Calculated properties

Ni<sub>4</sub>Sn<sub>6</sub>Sr (I-42m, #121) | r2SCAN meta-GGA | reflectance (450 nm) 56 % | reflectance (550 nm) 55 % | reflectance (633 nm) 55 % | reflectance (650 nm) 55 %
TiW<sub>2</sub> (Fmmm, #69) | r2SCAN meta-GGA | reflectance (450 nm) 51 % | reflectance (550 nm) 53 % | reflectance (633 nm) 57 % | reflectance (650 nm) 57 %
LaPt<sub>2</sub>TiZn (I-4m2, #119) | r2SCAN meta-GGA | reflectance (450 nm) 44 % | reflectance (550 nm) 48 % | reflectance (633 nm) 55 % | reflectance (650 nm) 54 %
GaIr<sub>2</sub>Li<sub>2</sub>SiTi<sub>2</sub> (P-4m2, #115) | r2SCAN meta-GGA | reflectance (450 nm) 57 % | reflectance (550 nm) 53 % | reflectance (633 nm) 48 % | reflectance (650 nm) 47 %
LaYIn4 (F-43m) | r2SCAN meta-GGA | reflectance (450 nm) 51 % | reflectance (550 nm) 63 % | reflectance (633 nm) 63 % | reflectance (650 nm) 61 %
Ag<sub>6</sub>Al<sub>3</sub>Ga<sub>2</sub> (R-3m, #166) | r2SCAN meta-GGA | reflectance (450 nm) 78 % | reflectance (550 nm) 77 % | reflectance (633 nm) 78 % | reflectance (650 nm) 78 %
RhScSn<sub>2</sub> (Cmcm, #63) | r2SCAN meta-GGA | reflectance (450 nm) 48 % | reflectance (550 nm) 47 % | reflectance (633 nm) 50 % | reflectance (650 nm) 51 %
Ga<sub>2</sub>Ir<sub>3</sub>Mg (P4/mmm, #123) | r2SCAN meta-GGA | reflectance (450 nm) 45 % | reflectance (550 nm) 46 % | reflectance (633 nm) 47 % | reflectance (650 nm) 48 %